Calculations on a surface Hf atom (bonded to 6 O; 0.8 Å below the adsorbate-free surface's top heavy atom) beside intact adsorbed H2O2 on bare monoclinic HfO2(001) (coverage 0.95 per nm²) with r²SCAN ΔSCF on r²SCAN+rVV10 geometries (remark: its lab check passed, but had no case like this; the surface is metastable, as it has a lower form; its calibration, in a metal, may not carry over; at best metastable, as a reacted form is lower; a bond of the surface opens; less sure for a transition metal in a compound) yield an E_B(Hf 4f7/2) (adsorbate-free surface E_vac = 0, calibrated to one experimental line) of 22.03 eV.